Simulation summary

According to RPBE, Ta self-diffusion in bulk bcc Ta (remark: the same calculation in r2SCAN missed its lab check) has a Ta vacancy formation energy of 2.85 eV and a self-interstitial formation energy E_f^SIA of Ta of 4.86 eV.